ordered Mg0.5Cd0.25Zn0.25Te in #25; B1WC (remark: doubtful: it includes the strain energy of another functional's geometry); formation energy referenced to the Pmm2 phases of Cd3ZnTe4 and Mg3ZnTe4: 1.635 meV atom⁻¹